compound & space group & case & method & min. optical phonon freq. at Γ (imag. as negative) [cm-1] \\
\hline
ordered HgSe0.25Te0.75 & #156 & cell parameters taken from Hg4STe3 & r²SCAN & 13.45 \\